Simulation summary

La4PdGa12 in Im-3m; DFT (r2SCAN); B0: 75 GPa
Zn5CuZr in P4/mmm; DFT (r2SCAN); B0: 104 GPa
C6H7K2NO9S in P-1; r²SCAN+rVV10; B0: 23 GPa
In2ZnCa2 in Amm2; DFT (r2SCAN); B0: 40 GPa
Mg4La2Ca3 in P-3m1; DFT (r2SCAN); B0: 28 GPa
C18H20N2Se2 in P-1; r²SCAN+rVV10; B0: 12 GPa
HfSnS4 in C2/m; r²SCAN+rVV10; B0: 36 GPa
Zn2Na2Si2O7 in Ama2; DFT (r2SCAN); B0: 71 GPa
Pd2ScLa in P4/mmm; DFT (r2SCAN); B0: 91 GPa
Mg2Ni3Si2 in Pmma; DFT (r2SCAN); B0: 92 GPa
Ir5Ti3 in Cmmm; DFT (r2SCAN); B0: 276 GPa
ZnRh2Mg in P4/mmm; DFT (r2SCAN); B0: 159 GPa